{"formula": "cubic RhAl (rhodium aluminide)", "sg": "Pm-3m", "case": "I trapped at a vacancy of Al, I coordination: 8 Rh + 6 Al, vacancy E_f included, I ref.: HI with H2 evolved, Al ref.: pure element", "xc": "r2SCAN+rVV10 on rescaled r2SCAN geometries", "remark": "not checked against measurements", "solution energy (without zero-point energy) [eV]": 7.03, "solution energy (with zero-point energy from r2SCAN) [eV]": 7.05}
{"formula": "cubic Ni3Si (trinickel silicide)", "sg": "Pm-3m", "case": "point defect Mn_{Si}", "xc": "PBEsol on r2SCAN geometries", "remark": "not checked against measurements", "solution energy (against bulk Mn and bulk Si) [eV]": 2.24}
{"formula": "hexagonal Re (rhenium)", "sg": "P63/mmc", "case": "point defect Sb_{Re}", "xc": "PBEsol on r2SCAN geometries", "remark": "not checked against measurements", "solution energy (against bulk Sb) [eV]": 1.42}
{"formula": "cubic Al3Sc (scandium trialuminide)", "sg": "Pm-3m", "case": "point defect Bi_{Sc}, chemical potentials bounded by the elemental phases or spontaneous vacancy formation, competing compounds not considered", "xc": "optB86b-vdW on r2SCAN geometries", "remark": "not checked against measurements", "solution energy (Al-rich, Bi from bulk Bi) [eV]": 2.76, "solution energy (Sc-rich, Bi from bulk Bi) [eV]": 4.68}
{"formula": "NbSi2", "sg": "P6222", "case": "Y on Nb's site", "xc": "RPBE on r2SCAN geometries", "remark": "not checked against measurements", "solution energy (against bulk Y and bulk Nb) [eV]": 1.70}
{"formula": "hexagonal TaN (tantalum nitride)", "sg": "P-62m", "case": "point defect Cu_{Ta}, lowest-energy inequivalent site", "xc": "r2SCAN", "remark": "not checked against measurements; may not be converged with the cell's size", "solution energy (against bulk Cu and bulk Ta) [eV]": 3.56}
{"formula": "orthorhombic TiSi (titanium monosilicide)", "sg": "Pnma", "case": "point defect Be_{Si}, chemical potentials bounded by the elemental phases or spontaneous vacancy formation, competing compounds not considered", "xc": "RPBE on r2SCAN geometries", "remark": "not checked against measurements", "solution energy (Ti-rich, Be from bulk Be) [eV]": -0.79, "solution energy (Si-rich, Be from bulk Be) [eV]": 0.69}
{"formula": "hexagonal V2AlC (vanadium aluminum carbide)", "sg": "P63/mmc", "case": "point defect Y_{Al}", "xc": "PBEsol on r2SCAN geometries", "remark": "not checked against measurements", "solution energy (against bulk Y and bulk Al) [eV]": 2.13}
{"formula": "tetragonal Ta4N5", "sg": "I4/m", "case": "C trapped at a vacancy of Ta, C-N coordination number 1, off-lattice host N, incl. vacancy formation, μ_C from diamond, μ_Ta from the pure element", "xc": "r2SCAN+rVV10 on rescaled r2SCAN geometries", "remark": "not checked against measurements; a site further from the vacancy may bind it more", "solution energy (without zero-point energy) [eV]": 5.18}
{"formula": "hexagonal VN (vanadium nitride)", "sg": "P-6m2", "case": "point defect Ga_{N}", "xc": "r2SCAN", "remark": "not checked against measurements", "solution energy (against bulk Ga and N2) [eV]": 9.09}
{"formula": "orthorhombic RhSi (rhodium silicide)", "sg": "Pnma", "case": "point defect Ca_{Si}", "xc": "PBEsol on r2SCAN geometries", "remark": "not checked against measurements", "solution energy (against bulk Ca and bulk Si) [eV]": 2.86}
{"formula": "hexagonal Zr (zirconium)", "sg": "P63/mmc", "case": "substitutional vanadium dopant", "xc": "PBEsol on r2SCAN geometries", "remark": "not checked against measurements", "solution energy (against bulk V) [eV]": 1.09}
{"formula": "bond-switching model of amorphous SiO2 at normal density", "case": "one Cl2 molecule, deepest energy well in a single cell, centered 2.79 Å from the closest atom of the undisturbed matrix, with a closest contact of 3.02 Å between Cl and O", "xc": "r2SCAN+rVV10", "remark": "not checked against measurements; the glass is a bond-switching model", "solution energy (from the free gas, negative if bound) [eV]": -0.26, "zero-point correction to the solution energy [eV]": 0.03}
{"formula": "cubic VC (vanadium carbide)", "sg": "Fm-3m", "case": "B trapped at a vacancy of V, B coordinated by 4 C, host C off-site, including the vacancy formation energy, B supplied by B2H6 with H2 given off, μ_V of elemental V", "xc": "r2SCAN+rVV10 on rescaled r2SCAN geometries", "remark": "not checked against measurements; run without spin, though r2SCAN would give the crystal moments", "solution energy (without zero-point energy) [eV]": 3.82, "solution energy (with zero-point energy from r2SCAN) [eV]": 3.50}
{"formula": "cubic NiSi2 (nickel disilicide)", "sg": "Fm-3m", "case": "point defect W_{Si}, chemical potentials bounded by the elemental phases or spontaneous vacancy formation, competing compounds not considered", "xc": "optB86b-vdW on r2SCAN geometries", "remark": "not checked against measurements", "solution energy (Ni-rich, W from bulk W) [eV]": 1.15, "solution energy (Si-rich, W from bulk W) [eV]": 1.64}
{"formula": "cubic TiC (titanium carbide)", "sg": "Fm-3m", "case": "point defect Os_{C}, chemical potentials bounded by the elemental phases or spontaneous vacancy formation, competing compounds not considered", "xc": "r2SCAN", "remark": "not checked against measurements", "solution energy (Ti-rich, Os from bulk Os) [eV]": 6.32, "solution energy (C-rich, Os from bulk Os) [eV]": 7.12}
{"formula": "interstitial Au atom in amorphous hydrogenated silicon nitride, a-SiN:H, containing 20 at.% H", "case": "q = -1, midgap Fermi level, mean over the most stable site in each supercell", "xc": "r2SCAN+rVV10 on r2SCAN geometries", "remark": "not checked against measurements; the glass is a bond-switching model", "solution energy (against bulk Au) [eV]": 1.28, "solution energy (against a free Au atom) [eV]": -2.54}
{"formula": "Ti_i in amorphous Si2N2O", "case": "charge state q = 0, lowest-energy site per supercell, averaged over supercells", "xc": "r2SCAN+rVV10 on r2SCAN geometries", "remark": "not checked against measurements; a learned potential made the glass; the guest binds to a flaw of the glass in some cells; the glass settled further in some cells", "solution energy (against bulk Ti) [eV]": -0.54, "solution energy (against a free Ti atom) [eV]": -5.41}
{"formula": "Ti2AlC", "sg": "P63/mmc", "case": "Pt on Al's site", "xc": "optB86b-vdW on r2SCAN geometries", "remark": "not checked against measurements", "solution energy (against bulk Pt and bulk Al) [eV]": -0.17}
{"formula": "densified a-SiO2 with one extra Co atom", "case": "q = +3, midgap Fermi level, mean over the most stable site in each supercell", "xc": "DD-PBE0 on r2SCAN geometries", "remark": "not checked against measurements; the glass is a bond-switching model; charge or spin leaves the guest in some cells; an electronic state is unsure", "solution energy (against a free Co atom) [eV]": 3.06}
{"formula": "orthorhombic IrSi (iridium monosilicide)", "sg": "Pnma", "case": "point defect W_{i}", "xc": "PBEsol on r2SCAN geometries", "remark": "not checked against measurements", "solution energy (against bulk W) [eV]": 3.62}
{"formula": "hexagonal VSi2 (vanadium disilicide)", "sg": "P6222", "case": "B trapped at a vacancy of Si, B coordinated by 5 Si and 5 V, vacancy formation energy included, B from B2H6 releasing H2, removed Si referenced to elemental Si", "xc": "r2SCAN+rVV10 on rescaled r2SCAN geometries", "remark": "not checked against measurements", "solution energy (without zero-point energy) [eV]": 1.36, "solution energy (with zero-point energy from r2SCAN) [eV]": 0.97}
{"formula": "TaB2", "sg": "P6/mmm", "case": "Zn on B's site", "xc": "r2SCAN", "remark": "not checked against measurements; the ideal crystal is unstable in this method", "solution energy (against bulk Zn and bulk B) [eV]": 2.65}
{"formula": "RuSi", "sg": "Pm-3m", "case": "Na on Ru's site", "xc": "RPBE on r2SCAN geometries", "remark": "not checked against measurements", "solution energy (against bulk Na and bulk Ru) [eV]": 4.07}
{"formula": "hexagonal Ti3SiC2 (titanium silicon carbide)", "sg": "P63/mmc", "case": "point defect Zn_{i}", "xc": "optB86b-vdW on r2SCAN geometries", "remark": "not checked against measurements", "solution energy (against bulk Zn) [eV]": 1.41}
{"formula": "tetragonal NbAl3 (niobium trialuminide)", "sg": "I4/mmm", "case": "point defect Os_{Nb}, chemical potentials bounded by the elemental phases or spontaneous vacancy formation, competing compounds not considered", "xc": "RPBE on r2SCAN geometries", "remark": "not checked against measurements", "solution energy (Nb-rich, Os from bulk Os) [eV]": 1.32, "solution energy (Al-rich, Os from bulk Os) [eV]": -0.35}
{"formula": "an extra Ru atom in amorphous WO3", "case": "charge +4, Fermi level at mid-gap, mean over cells' lowest sites", "xc": "r2SCAN", "remark": "not checked against measurements; a learned potential made the glass; the glass settled further in some cells", "solution energy (against bulk Ru) [eV]": -1.52, "solution energy (against a free Ru atom) [eV]": -7.79}
{"formula": "hexagonal Os (osmium)", "sg": "P63/mmc", "case": "N trapped at a vacancy, N neighboring 3 Os, incl. vacancy formation, μ_N from NH3 with H2 as product", "xc": "RPBE on rescaled r2SCAN geometries", "remark": "not checked against measurements", "solution energy (without zero-point energy) [eV]": 5.33, "solution energy (with zero-point energy from r2SCAN) [eV]": 4.92}
{"formula": "ZrN", "sg": "Fm-3m", "case": "Y on Zr's site, rich limits set by the pure elements or spontaneous vacancies, ignoring other compounds", "xc": "PBEsol on r2SCAN geometries", "remark": "not checked against measurements", "solution energy (Zr-rich, Y from bulk Y) [eV]": -0.24, "solution energy (N-rich, Y from bulk Y) [eV]": -3.21}
{"formula": "cubic HfC (hafnium carbide)", "sg": "Fm-3m", "case": "point defect B_{i}, lowest-energy site, B coordinated by 3 C and 1 Hf, referenced to α-rhombohedral B", "xc": "r2SCAN", "remark": "not checked against measurements", "solution energy (without zero-point energy) [eV]": 2.96}
{"formula": "hexagonal MoP (molybdenum phosphide)", "sg": "P-6m2", "case": "vanadium replacing Mo", "xc": "optB86b-vdW on r2SCAN geometries", "remark": "not checked against measurements", "solution energy (against bulk V and bulk Mo) [eV]": -0.35}
{"formula": "TiAlN2", "sg": "I41/amd", "case": "Ar trapped at a vacancy of Ti, Ar next to 6 N and 7 Ti and 5 Al, one Al atom moved from its own site to a site of Ti, including the vacancy's formation, Ar taken from Ar gas, removed Ti referred to the pure element", "xc": "PBEsol on rescaled r2SCAN geometries", "remark": "not checked against measurements", "solution energy (without zero-point energy) [eV]": 11.17, "solution energy (with zero-point energy from r2SCAN) [eV]": 11.23}